Computed values

* α-quartz SiO2 (space group P3221), As on Si's site next to S on O's site, charge 0, spin 1/2, about C1 symmetry, nucleus: S with 1 Si at 2.07 Å and 1 As at 2.34 Å, part of the defect and with the most spin: HSE06 ³³S nuclear quadrupole coupling constant 27.9 MHz, η_Q 0.56, integrated spin magnetization in the atom's Voronoi volume 0.438 electrons, s-projected spin magnetization within the atom's PAW sphere 0.010 electrons, p-projected spin magnetization within the atom's PAW sphere 0.293 electrons, d-projected spin magnetization within the atom's PAW sphere 0.001 electrons
* gas-phase dissociative electron attachment e⁻ + Ti(allyl)Cl3 → Ti(allyl)Cl2⁻ + Cl: CCSD(T)//ωB97X-D3(BJ) (remark: not checked against measurements; some of this molecule's thresholds have a large triples correction; a ground state's spin is unsure) thermodynamic threshold energy at 0 K 1.99 eV